DFT results

At the DFT (LDA) level, the point defect Ga$_{Si}$ in TiGeSi in Fdd2 (substituted fraction x = 1/12) (remark: doubtful: it includes the strain energy of another functional's geometry) shows a ΔE$_{sub}$ of 0.3 eV.